{"formula": "HfC (hafnium(IV) carbide)", "sg": "#225", "case": "Ta impurity, rich limits set by the pure elements or spontaneous vacancies, ignoring other compounds", "xc": "r2SCAN", "remark": "this method missed its lab check", "equilibrium activation energy Q for diffusion via Hf vacancies in the Hf-rich limit, measured from its lowest-energy site [eV]": 14.54, "equilibrium activation energy Q for diffusion via Hf vacancies in the C-rich limit, measured from its lowest-energy site [eV]": 13.10}